Task: estimate the r2SCAN+rVV10//rev-vdW-DF2 result for atomic I adsorbed on Ru(0001) precovered with 1.9 (EtCp) per nm² (1.59 nm² cell) (remark: the same calculation in rev-vdW-DF2 missed its lab check on clean surfaces).
Answer: energy of adsorption (negative = exothermic) -3.79 eV

Q: What does rev-vdW-DF2 give for c-C(CH3)(NCH3)N(CH3)SiH/Ni(111) (remark: some starts fell apart, so it may be short-lived)?
A: The C–Si bond length in the adsorbate is 2.38 Å, the Si–H bond length in the adsorbate is 1.77 Å and the Si–N bond length in the adsorbate is 1.71 Å.

Q: What does ωB97M-V/SMD//B3LYP-D4 with no outer waters give for the aqueous conversion of [In(CH2N5)2(OH)(H2O)3] (distorted octahedral, singlet, ligand bound by 2 ring N) to [In(CH2N5)(CH3N5)(OH)2(H2O)] (trigonal bipyramidal, singlet, ligand bound by 2 ring N, protonated at ring N) (balanced by liquid water; ligand, in any protonation state: 5-aminotetrazolate) (remark: not checked against measurements)?
A: The Gibbs energy change under standard-state conditions at 25 °C is 4.1 kJ/mol.

Task: estimate the HSE06 on r2SCAN geometries result for an O atom (bonded to 4 Zn; 3.05 Å from the defect) at interstitial H (charge -1; as a hydroxyl; nearest metals Ga at 2.3 Å, Zn at 2.3 Å, Zn at 2.6 Å, Zn at 2.7 Å and Zn at 2.8 Å) in amorphous In-Ga-Zn oxide (In:Ga:Zn = 1:3:6) (remark: such values missed their lab check; a learned potential made the glass; metals trap two of the electrons, and in HSE06 such forms are almost never as stable as charge +1).
Answer: ¹⁷O QCC (C_Q) -2.16 MHz

Q: What does r2SCAN give for an O atom (neighbours Zn at 1.89 Å (which has 4 O), In at 2.01 Å (5 O), In at 2.12 Å (6 O)) in amorphous oxide with a metal composition of In:Ga:Zn = 1:4:1 (defect-free, melt-quenched sample 5) (remark: not checked against measurements; a learned potential made the glass)?
A: The initial-state chemical shift of the O 1s binding energy from its mean in the defect-free film is -0.36 eV.

Task: estimate the r2SCAN+rVV10//rev-vdW-DF2 result for the reaction MoO2(acac)2(g) + 11/3 O3(g) → Mo(s) + 10 CO(g) + 7 H2O(g) (acac: acetylacetonate) (remark: this method missed its lab check, putting depositions too far uphill).
Answer: electronic energy of reaction -15.01 eV, Gibbs reaction energy at 200 °C, all gases at 1 bar each -24.78 eV, Gibbs reaction energy at 300 °C, all gases at 1 bar each -26.69 eV and Gibbs reaction energy at 400 °C, all gases at 1 bar each -28.57 eV

Q: What does r2SCAN give for a Ga atom (bonded to 5 O; 3.86 Å from the defect) at an O vacancy holding one H (charge +1; as H on metal; the missing O was bonded to 1 In and 2 Ga; nearest metals Ga at 1.7 Å, In at 2.2 Å, Ga at 2.8 Å, Ga at 3.0 Å and Ga at 3.3 Å) in amorphous ternary oxide containing indium and gallium in a mole ratio of 1 to 5 (remark: not checked against measurements; a learned potential made the glass; includes a lasting rearrangement of the glass; without the cell's charged background, about 0.2 eV higher per unit of positive charge; with the core hole its sign may differ)?
A: The initial-state chemical shift of the Ga 1s binding energy from its mean in the defect-free film is 0.29 eV and the Ga 1s BE shift (initial state only, same atom, defective minus pristine) is 0.05 eV.

Q: What does LDA give for Y/Mo co-substituted Pca2₁ HfO2 (Y on 6.25% of cation sites, Mo on 3.12% of cation sites) (unstressed, disorder represented by a single Hf29Y2MoO64 quasirandom cell) (remark: not checked against measurements)?
A: The computed energy gap (counting any defect levels) is 1.8 eV.

Q: What does DD-RSH-CAM give for Fe on Zn's site in MgZnSe2 (space group P-4m2) (an ordered alloy) (remark: this method missed its lab check on levels)?
A: The full width at half maximum of the emission band at 300 K for electron capture at charge +1 is 0.35 eV.

Q: What does LC-ωPBE + transition-state theory with a kT/h prefactor give for a vacant O site near the interface of SiO2 on both polar faces of GaN (1.1 Å into the amorphous SiO2 from interface 2, the N face, (000-1), of GaN against SiO2, total charge 0, reaction: Si-Si + a free H atom → Si• + H-Si, or a bridge of H) (remark: one path at one site in one model; not checked against measurements)?
A: The base-10 logarithm of the zero-point-corrected forward rate in s⁻¹ at 125 °C is -1.4, the base-10 logarithm of the zero-point-corrected forward rate in s⁻¹ at 400 °C is 4.7, the log10(k_rev/s⁻¹) with zero-point energy correction at 125 °C is -11.4 and the log10(k_rev/s⁻¹) with zero-point energy correction at 400 °C is -1.2.

Q: What does RPBE//rev-vdW-DF2 give for the elementary step P(CH3)2* → PCH3* + CH3* over Al/Cu-terminated CuAl2(101) (θ phase) (remark: the surface itself rearranges)?
A: The activation barrier relative to the adsorbed reactant is 1.62 eV.

Q: What does HSE06 give for P on In's site next to P on In's site in zinc-blende InP (space group F-43m) (charge -1, spin 1/2, about C1 symmetry, nucleus: In with 4 P at 2.55 to 2.58 Å, 4.41 Å from the atom with the most spin) (remark: this charge is never the stable one)?
A: The Voronoi atomic spin population ρ is 0.028 electrons, the l = 0 projected spin population in the atom's PAW sphere is 0.004 electrons, the local p-channel spin population (PAW-sphere projection) is 0.010 electrons and the integrated d spin density inside the atomic PAW sphere is 0.004 electrons.

Task: estimate the r2SCAN result for W-on-Ga substitutional defect near the amorphous HfO2/amorphous InGa3Zn2O8 heterointerface (within a-InGa3Zn2O8, 0.9 Å beyond interface 2, first shell of 4 O) (remark: one site in one model; includes a wider rearrangement of the stack).
Answer: effective correlation energy U_eff at charge state +1 -0.19 eV

Q: What does LDA give for anion-substituted WZ GaN ([As] = 2.08% of anions) (zero stress, Ga48N47As supercell, lowest-energy unconstrained polarization switching path found for 48 formula units) (remark: not checked against measurements)?
A: The polarization switching barrier is 116.7 meV per formula unit.

Q: What does r2SCAN+rVV10 give for S at the coincidence interface of Ru(0001) with two sheets of graphene (one solute atom per 0.82 nm², matched at 13:16 surface cells, rotated by 13.9°, graphene strained by -1% and -1%) (remark: the same calculation in r2SCAN missed its lab check; an idealized interface, with no sites tried inside the graphene)?
A: The free-surface minus interface segregation energy per solute atom (Rice-Wang, negative = embrittling), with the solute on the Ru fracture surface is -2.17 eV and the ΔW_sep per unit area, solute staying with the Ru slab on separation is -0.42 J/m².

Task: estimate the HSE06 ΔSCF on r2SCAN+rVV10 geometries result for a Cl atom (bonded to Al, and to Ti of the surface; one of 2 alike) of intact adsorbed AlCl3 on bare anatase TiO2(101) (coverage 0.86 per nm²) (remark: not checked against measurements).
Answer: ΔBE(Cl 2p3/2) vs. Cl bonded to Al in AlCl3(g) -1.90 eV

Task: estimate the result of a mean-field microkinetic model on optB88-vdW//rev-vdW-DF2 (worse than guessing on published processes) for thermal ALD, film: Mo5Si3, starting surface: Mo5Si3(110), Si-terminated, pulse sequence: Mo(CO)6, SiH2I2 (doses: 10 Pa for 2 s then 100 Pa for 10 s, with 5 s purges) (remark: this model missed its lab check; growth from the precursor alone may be false; the model has no sink for the precursor's carbon, so any that stays limits growth; some by-products' volatility is assumed; no growth of Mo5Si3, with solid SiC favoured; that may be false, as this functional puts deposition too far uphill).
Answer: net growth per cycle (GPC) of Mo at 100 °C 0.00 atoms/nm², net growth per cycle (GPC) of Si at 100 °C 0.00 atoms/nm², net growth per cycle (GPC) of Mo at 200 °C 0.0083 atoms/nm² and net growth per cycle (GPC) of Si at 200 °C 0.017 atoms/nm²

Task: estimate the r2SCAN (VASP) result for As on B's site at the coherent twin boundary on (111) in BP (space group F-43m) (a rotation twin, charge 0).
Answer: Bader charge of As at the site nearest the fault plane 0.1 e, d_min(As–P) at the site closest to the fault plane 2.275 Å, off-site shift Δr(As) at the site closest to the fault 0.05 Å, Bader charge of As far from the fault 0.1 e, shortest As–P bond length far from the fault 2.284 Å and off-center displacement of As far from the fault 0.01 Å

Task: estimate the r2SCAN ΔSCF on r2SCAN+rVV10 geometries result for a C atom (in a molecule with no bond to the surface; bonded to 3 H and Si; one of 3 alike) of intact adsorbed SiMe3(NMe2) on amorphous SiO2 with a surface OH density of 4.1 nm⁻² (at a coverage of 0.69/nm²) (remark: not checked against measurements; one small patch, and a learned potential made the glass; the surface is metastable, as it has a lower form).
Answer: XPS chemical shift of C 1s with respect to C bonded to 3 H and one Si in gaseous (dimethylamino)trimethylsilane -0.24 eV

Q: What does r2SCAN molecular dynamics give for a struck Te lattice atom in Sb2Te3 (quintuple-layer tetradymite, 6 bonded Sb, 140 atoms at 0 K with the r2SCAN+rVV10 lattice, PKA direction roughly 3° from [11-20], 45° from pointing at a bonded neighbour, its line passing 0.2 Å from the Te atom 4.3 Å ahead, a single 22.6 eV recoil event)?
A: The distance of the primary knock-on atom (PKA) from its initial position at 78.05 fs is 2.70 Å, the distance of the primary knock-on atom (PKA) from its initial position at 116.8 fs is 2.79 Å, the distance of the primary knock-on atom (PKA) from its initial position at 177.56 fs is 2.96 Å, the distance of the primary knock-on atom (PKA) from its initial position at 267.11 fs is 3.09 Å, the distance of the primary knock-on atom (PKA) from its initial position at 394.61 fs is 3.40 Å and the distance of the primary knock-on atom (PKA) from its initial position at 589.61 fs is 4.03 Å.

Q: What does LDA give for anatase TiO2 co-doped with 1 Ga and 1 Sb on Ti sites per 16 formula units (lowest-energy configuration found, zero stress, space group Pm, axes of the ideal anatase cell with a ≤ b) (remark: the same calculation in r2SCAN+rVV10 missed its lab check)?
A: The soft-mode frequency along the a axis is 251 cm-1, the soft TO mode frequency for E ∥ b is 251 cm-1, the polar soft-mode frequency ωSM along c is 338 cm-1, the fraction of the a-axis ionic permittivity due to the soft mode is 0.48, the soft-mode fraction of the ionic dielectric constant along b is 0.55 and the soft-mode dielectric strength normalised to the sum over all polar phonons (E ∥ c) is 0.18.

Task: estimate the PBEsol ΔSCF on r2SCAN+rVV10 geometries result for a surface O atom (bonded to H and Hf, and to Al of the adsorbate; 0.4 Å above the adsorbate-free surface's top heavy atom) beside intact adsorbed AlHMe2 on hydroxylated monoclinic HfO2(-111) surface (2.3 terminal OH/nm², 2.3 bridging OH/nm²) (at a coverage of 0.76/nm²) (remark: its lab check passed, but had no case like this; a bond of the surface opens).
Answer: EB(O 1s) (adsorbate-free surface E_vac = 0, calibrated to one experimental line) 537.14 eV and O 1s chemical shift referenced to the substrate's own O 1s line 1.79 eV

Q: What does optB88-vdW//rev-vdW-DF2 give for the reaction Ni(EtCp)2* → Ni(cyclo[C(CHCH3)CHCHCHCH])(EtCp)* + H* on Ni/Si-terminated NiSi(111) precovered with 2.6 N(CH3)2 per nm² (A = 1.54 nm²) (remark: the same calculation in rev-vdW-DF2 missed its lab check on clean surfaces' barriers)?
A: The activation barrier relative to the adsorbed reactant is 1.09 eV and the change in transition-state energy from the clean surface, with both energies relative to the gas is 0.55 eV.

Task: estimate the r2SCAN+rVV10//rev-vdW-DF2 result for N2H4* → NH2NH* + H* on Rh(211) at an hfac precoverage of 1.7 nm⁻² (1.78 nm² cell, hfac: hexafluoroacetylacetonate) (remark: the same calculation in rev-vdW-DF2 missed its lab check on clean surfaces' barriers; the layer has a lower arrangement that the search missed; the barrier may be too high, as the path starts above the reactants' lowest state; the layer rearranges into a higher form than its reference, and a lower one may exist; the search may have missed a lower arrangement of the layer; the slab's lower magnetic state isn't used; the clean surface's cell may differ in width).
Answer: change in transition-state energy from the clean surface, with both energies relative to the gas -0.01 eV

Task: estimate the r2SCAN+rVV10 result for a slab of Pca2_1 ZrO2(001) in contact on both sides with the Si face of short-circuited NiSi2(001) electrodes (8 cation layers thick, fluorite-type NiSi2 strained to match the film, abrupt interfaces, single domain, polarization relative to cubic fluorite) (remark: this method missed its lab check; the electrode is strained by up to 5.8%; an electrode reconstructed; includes any change in the interface's bonding).
Answer: n-type Schottky barrier for P away from the electrode relative to P toward it 0.10 eV and eff. screening length 0.008 Å

Task: estimate the LDA result for wurtzite AlN with 8.33% Be and 8.33% Ti on the cation sublattice (stress-free, single Al40Be4Ti4N48 special quasirandom structure, collective polarization reversal through the hexagonal-BN-like intermediate) (remark: not checked against measurements).
Answer: polarization switching barrier 123.9 meV per formula unit, ΔE(reversed − initial), same dopant site occupancy -2.8 meV per formula unit and Ps = ΔP/2 along the c axis 132.0 μC/cm²

Q: What does r2SCAN with half a core hole give for an O atom (neighbours Ga at 1.78 Å (which has 4 O), In at 2.04 Å (5 O), In at 2.13 Å (5 O)) in amorphous oxide with a metal composition of In:Ga:Zn = 1:3:2 (defect-free, melt-quenched sample 8, broadened by 1 eV, energy scale aligned to the experimental peak of ZnO) (remark: such values missed their lab check; a learned potential made the glass)?
A: The O K-edge absorption threshold (taken at a cross-section of 0.25 Mb) is 531.97 eV, the center of gravity of the O K-edge absorption from 528 to 548 eV is 539.19 eV, the O K-edge NEXAFS peak position (1st of 2) is 534.4 eV and the energy of the 2nd of 2 peaks in the O K-edge XANES is 538.2 eV.

Q: What does LAK on r2SCAN geometries give for an O atom (bonded to 2 In and 1 Zn; to 4 In without the defect; 3.01 Å from the defect) at interstitial H (charge -1; as H on metal; nearest metals In at 1.8 Å, In at 1.9 Å, In at 3.0 Å, In at 3.4 Å and Zn at 3.7 Å) in amorphous In-Zn oxide (In:Zn = 2:1) (remark: such values missed their lab check; a learned potential made the glass; usually not the lowest form at this charge; includes a lasting rearrangement of the glass)?
A: The ¹⁷O QCC (C_Q) is 3.23 MHz.

Task: estimate the r2SCAN+rVV10 result for the reaction Al* + 3 F* + iPrOH(g) → Al vacancy + AlF2(OiPr)(g) + HF(g) at a top Al atom (originally bonded to 6 F) on (01-12) surface of α-AlF3 at its hexacoordinate site (cell area 1.92 nm²) (remark: this method missed its lab check on which materials etch).
Answer: overall reaction energy per atom removed 6.23 eV

Q: What does HSE06 ΔSCF on r2SCAN+rVV10 geometries give for a C atom (in C6H18N3Ti; bonded to 3 H and N; one of 6 alike) of the adsorbed product of the step O-H* + Ti(NMe2)4 → O-Ti(NMe2)3* + HNMe2 on 4H-SiC(0001) surface with one OH bonded to each topmost Si atom (at a coverage of 1.02/nm²) (remark: not checked against measurements; an idealized termination; the product may have lower forms)?
A: The C 1s binding energy shift with respect to C bonded to 3 H and N in gaseous tetrakis(dimethylamido)titanium, average of 8 such atoms is -0.36 eV.

Task: estimate the r2SCAN+rVV10 result for a sulfur adatom on aluminum (110).
Answer: shortest adatom–Al bond length at the saddle point of the hop with the lowest activation energy 2.34 Å, perpendicular height at the transition state for the most favourable hop, referenced to the clean surface's highest atom 1.05 Å, Bader charge at the transition state of the lowest-barrier hop -1.63 e and magnitude of the adatom's Hirshfeld spin moment at the transition state of the lowest-barrier hop 0.00 μB

Task: estimate the PBE0-D3(BJ)//ωB97X-D3(BJ) result for the gas-phase dissociative ionization e⁻ + CoCp(CO)(thf) → Co(CO)(thf)⁺ + Cp + 2 e⁻ (thf: tetrahydrofuran) (remark: not checked against measurements; the double hybrid and the other functionals disagree; a ground state's spin is unsure).
Answer: Eth (thermochemical, 0 K) 8.57 eV